DFT results

Ag₈Cd₃MnSn₃SiTe₁₂S₄ (space group Pm, #6) was studied in r2SCAN+rVV10, where its modulus of rigidity equals 13 GPa and its E equals 36 GPa. Ti₂Co₂Au₂Al (space group I4/mmm, #139) was studied in r²SCAN, where its modulus of rigidity equals 44 GPa and its E equals 121 GPa. Within r²SCAN, BeAlVO₄ (space group Pnma, #62) is found to have a modulus of rigidity of 132 GPa and an E of 331 GPa. FeRh₂Cu (space group Fm3̄m, #225) was studied in r²SCAN, where its modulus of rigidity equals 74 GPa and its E equals 200 GPa. Within r2SCAN+U+rVV10, Cu(HSO4)2 (space group P21/c) is found to have a modulus of rigidity of 19 GPa and an E of 49 GPa. Within r²SCAN, Hf₃GaSi₂ (space group Cmcm, #63) is found to have a modulus of rigidity of 92 GPa and an E of 230 GPa. InAlI₃ (space group P2₁/c, #14) was studied in r²SCAN, where its modulus of rigidity equals 4 GPa and its E equals 10 GPa. Sc₂Mg₂Ru (space group I4/mmm, #139) was studied in r2SCAN+rVV10, where its modulus of rigidity equals 39 GPa and its E equals 97 GPa. Within r²SCAN, RbMgSb (space group P6₃/mmc, #194) is found to have a modulus of rigidity of 16 GPa and an E of 38 GPa. Pd3AuS4 (space group P42/m) was studied in r²SCAN, where its modulus of rigidity equals 32 GPa and its E equals 89 GPa. LiMg4AlV4O10 (space group P-1) was studied in r2SCAN+U, where its modulus of rigidity equals 116 GPa and its E equals 284 GPa. Nb₂PtTe₆ (space group C2/m, #12) was studied in r2SCAN+D4, where its modulus of rigidity equals 15 GPa and its E equals 39 GPa. Zn₂InNbN₄ (space group Pmn2₁, #31) was studied in r2SCAN+rVV10, where its modulus of rigidity equals 58 GPa and its E equals 155 GPa. Sc₅Hf₃ (space group P6̄m2, #187) was studied in GGA-PBEsol, where its modulus of rigidity equals 45 GPa and its E equals 114 GPa. TaWGaB₂ (space group Pmmn, #59) was studied in r²SCAN, where its modulus of rigidity equals 171 GPa and its E equals 423 GPa. CdBeSe₂ (space group I4̄2d, #122) was studied in r2SCAN+rVV10, where its modulus of rigidity equals 29 GPa and its E equals 77 GPa.